Compound & Space group & System & Functional & Result \\
\hline
Ca$_4$Ni$_3$V(P$_2$O$_7$)$_4$ & P1 & gap: own, wavelength: 589, thickness: 500 & r2SCAN+U with independent particles and r2SCAN+U's gap & α(589 nm) 0.00 per μm; photovoltaic efficiency limit for an absorber thickness of 500 nm 5.7 %; independent-particle electronic dielectric constant 3.04 \\
Ca8PtGe15O40 & Cm & gap: own, wavelength: 589, thickness: 500 & r2SCAN with independent particles and r2SCANh's gap & α(589 nm) 0.00 per μm; photovoltaic efficiency limit for an absorber thickness of 500 nm 1.2 %; independent-particle electronic dielectric constant 3.67 \\
Ba$_2$LuSi$_2$O$_2$S$_4$F$_3$ & P4/mmm & gap: HSE06, wavelength: 589, thickness: 500 & r2SCAN with independent particles and HSE06's gap & α(589 nm) 0.00 per μm; photovoltaic efficiency limit for an absorber thickness of 500 nm 0.0 %; independent-particle electronic dielectric constant 3.32; V$_d$ 30.3 \\
CoSc$_2$O$_4$ & Fd$\bar{3}$m & gap: HSE06, wavelength: 589, thickness: 500 & r2SCAN+U with independent particles and HSE06's gap & α(589 nm) 0.00 per μm; photovoltaic efficiency limit for an absorber thickness of 500 nm 0.0 %; independent-particle electronic dielectric constant 3.90; V$_d$ 35.0 \\